Calculated properties

the reaction Ru(C2H5)Cp(CO)2* → RuCp(CO)2* + C2H5* on Ru(10-15) precovered with 8.9 O per nm², 1.69 nm² cell by harmonic transition-state theory on optB88-vdW//rev-vdW-DF2 (remark: the same calculation in rev-vdW-DF2 missed its lab check on clean surfaces' barriers; the layer has a lower arrangement that the search missed; the program warned about an electronic state; the layer rearranges into a higher form than its reference, and a lower one may exist; the search may have missed a lower arrangement of the layer; may be too fast, as any rise to the separated fragments isn't counted) -> log10 of the reaction probability per collision from the gas (300 °C, if the layer doesn't block it) 0.0